DFT results

r2SCAN+rVV10 with HSE06 band edges gives LuPO₄(100) on InAs(110) a valence band offset Ev(film) − Ev(substrate) of -3.78 eV and a conduction band offset Ec(film) − Ec(substrate) of 4.22 eV. r2SCAN+rVV10 with HSE06 band edges gives Fm-3m HgF2(110) on Cmm2 V2MoO8(010) a valence band offset Ev(film) − Ev(substrate) of -0.70 eV and a conduction band offset Ec(film) − Ec(substrate) of -0.16 eV. r2SCAN+rVV10 with HSE06 band edges predicts that P63mc CdS(10-10) on Amm2 BaTiO3(100) has a valence band offset Ev(film) − Ev(substrate) of 1.61 eV and a conduction band offset Ec(film) − Ec(substrate) of 0.29 eV. HSE06 gives ZnSiAs₂(110) on BeTe(110) (remark: not checked against measurements) a valence band offset Ev(film) − Ev(substrate) of 0.08 eV and a conduction band offset Ec(film) − Ec(substrate) of -0.60 eV.